According to DFT-r2SCAN, InAl3As3Sb (R3m, rhombohedral) has a reciprocal of the direction-averaged inverse hole effective mass of 0.229 m0.

At the TASK level, Mg2GeO4 (Pbam, orthorhombic) shows a reciprocal of the direction-averaged inverse hole effective mass of 1.774 m0.

At the DFT-PBEsol level, Na2ZnSnS4 (I-42m, tetragonal) shows a reciprocal of the direction-averaged inverse hole effective mass of 1.556 m0, an arithmetic mean of the Voigt and Reuss shear moduli of 7.45 GPa, a Young's modulus E in the Hill approximation of 21.06 GPa, a c11 of 46.16 GPa, a c12 of 41.78 GPa and a c13 of 29.64 GPa.

According to r²SCAN+D3(BJ), InSbSe3 (Cmc21, orthorhombic) has a reciprocal of the direction-averaged inverse hole effective mass of 0.440 m0.